First-principles data

With DFT-r2SCAN, we obtain for Al3 Au6 Sr2 in R$\bar{3}$c a bare intraband plasma frequency ħω_p of 3.58 eV, a minimum Drude plasma frequency over polarization directions of 3.21 eV, a localized surface plasmon resonance quality factor −ε$_{1}$/ε$_{2}$ at 633 nm of 0.51, a solar absorptance of an opaque sample of 36 %, a visible transmittance T$_{vis}$ at a film thickness of 10 nm of 29 % and a width of the energy range where the principal components of Re ε differ in sign of 0.00 eV.

With DFT-r2SCAN, we obtain for Hg5 Ra1 in P6/mmm a bare intraband plasma frequency ħω_p of 4.59 eV, a minimum Drude plasma frequency over polarization directions of 3.62 eV, a lowest plasmon frequency of 6.52 eV, a localized surface plasmon resonance quality factor −ε$_{1}$/ε$_{2}$ at 633 nm of 0.07, a solar absorptance of an opaque sample of 38 % and a visible transmittance T$_{vis}$ at a film thickness of 10 nm of 34 %.